Simulation summary

RhAl in Pm-3m, Mn migration by the vacancy mechanism, on Rh's site, paired with a vacancy of Rh / DFT-r2SCAN / manganese Bader net charge in the minimum-energy state: -1.43 e / magnetic moment of the manganese atom in the minimum-energy configuration: 0 μB / defect-induced volume change upon relaxation, lowest-energy state: -6.8 Å³ / shortest Mn-Al distance in the lowest-energy state: 2.51 Å / shortest Mn-Rh distance in the lowest-energy state: 2.99 Å